Simulation summary

reaction Ir(EtCp)(chd)* + H* → Ir(chd)* + EtCpH* on Ir(211) precovered with 5.5 H per nm², 1.82 nm² cell, EtCpH: 1-ethylcyclopentadiene, chd: 1,3-cyclohexadiene by rev-vdW-DF2 (remark: this method missed its lab check on clean surfaces' barriers; an adsorbate's ring lies on the surface, and has nearly left its metal) -> Ea relative to separately adsorbed reactants 1.66 eV
HfO2 in Pca21, Al on Hf's site next to interstitial H, charge -1, spin 1/2, about C1 symmetry, nucleus: O with 4 Hf at 2.10 to 2.27 Å, 2.27 Å from the atom with the most spin by r²SCAN on HSE06 geometries (remark: this charge is never the stable one; the electron may be partly the host's own) -> net unpaired spin inside the atomic Voronoi polyhedron 0.090 electrons
AlN(0001) with 0.75 ML NH2 and 0.25 ML NH3 together capping every top Al atom, F atom (in C5HF6O2, which has no bond to the surface; bonded to C; one of 6 alike) of reacted hexafluoroacetylacetone (enol) (split into C5HF6O2 (with no bond to the surface) and H (on N)), coverage 1.00 per nm² by PBEsol ΔSCF on r²SCAN+rVV10 geometries (remark: not checked against measurements; the slab has an unscreened polarization field; other products may be lower) -> core-level F 1s binding-energy shift relative to F bonded to C in gaseous Hhfac, a mean over 6 such atoms -2.61 eV
surface step MoCl5* + SiH3* → MoCl4* + SiH3Cl* at MoSi2(110) in its tetragonal phase with mixed Mo/Si termination by r²SCAN+rVV10//rev-vdW-DF2 (remark: the same calculation in rev-vdW-DF2 missed its lab check) -> Ea relative to separately adsorbed reactants 0.57 eV
m-ZrO2 (-111) slab in vacuum (P21/c, 6 cation layers), bare, doped with 1 La for Zr and 1 F for O per 44 Å² cell, dopants in the outermost cation layer by r²SCAN+rVV10 (remark: not checked against measurements; the k-mesh can miss a band edge) -> ionization energy (IE) on the side nearer the dopant atoms 6.07 eV, ionization energy at the surface far from the dopants 6.84 eV, χ (dopant-side surface) 2.19 eV, EA (far face) 2.97 eV, calculated bandgap energy (counting any surface states) 3.88 eV
hafnium zirconate in No. 7, Y–W complex (YHf–WHf), an ordered alloy, in its lowest form at each charge by hybrid DFT (HSE06) (remark: the supercell may bias an open shell's anisotropy; it may have changed its form; not checked against measurements) -> change in defect formation energy at +2% biaxial strain in the (001) plane for charge state 0 -145 meV
hexagonal osmium in No. 194, substitutional Pt (PtOs) by RPBE on r²SCAN geometries (remark: not checked against measurements) -> solution energy of Pt relative to bulk Pt 0.49 eV
reaction in water in which HF, acting with H3PO4, cleaves the Si–N bond of a Si(CH3)3-NHSiH3 cluster used to model SiCN, 3 further explicit waters, etchant at 1 mol/L, its parts already together, direct path with no adduct by LC-ωPBE-D3(BJ)/SMD//B3LYP-D4 (remark: this method missed its lab check) -> G_rel of the reactant complex (RC) at 25 °C, with the infinitely separated reactants set to zero -1.9 kJ mol⁻¹, Gibbs free energy of the transition state (Si–F formation, Si–N cleavage and H transfer) relative to the separated reactants at 25 °C 32.6 kJ mol⁻¹, G(product complex) − G(separated reactants) at 25 °C -47.2 kJ mol⁻¹
bare Ni(111), ordered monolayer of the thiol C12H10S (R-SH → RS* + ½ H2, R = biphenyl-4-yl), 3.21 molecules per nm², 1 per cell by optB88-vdW on rev-vdW-DF2 geometries (remark: not checked against measurements; uncertain by about 0.2 μB) -> change in slab spin moment due to the molecular overlayer (ferromagnetic state) -0.7 μB per molecule
pristine Pt(111), ordered monolayer of the phosphonic acid C8H19O3P (R-PO(OH)2 → RPO3H* + ½ H2, R = octyl), 5 molecules per nm², 1 per cell by optB88-vdW on rev-vdW-DF2 geometries (remark: not checked against measurements; includes a rearrangement of the surface) -> reaction energy per molecule relative to the uncoated surface and gas-phase molecules (negative = favorable) -1.81 eV
monoclinic zirconium oxide in No. 14, substitutional K impurity at the Zr site (KZr) by DD-RSH-CAM -> (0/+1) donor level above the valence band 1.89 eV, (0/+1) donor level below the conduction band 4.43 eV
3C-SiC in F-43m, Mn on Si's site, 3C polytype, charge 0, spin 3/2, about Cs symmetry, nucleus: Si with 4 C at 1.88 to 1.89 Å, 3.09 Å from the atom with the most spin, mean of 2 alike, the lower in isotropic coupling's size of 2 such by hybrid DFT (HSE06) -> net unpaired spin inside the atomic Voronoi polyhedron 0.008 electrons, Ns↑ − Ns↓ in the atom's PAW sphere 0.004 electrons, net p-electron spin within the atom's projector augmented-wave sphere 0.006 electrons, integrated d spin density inside the atomic PAW sphere -0.003 electrons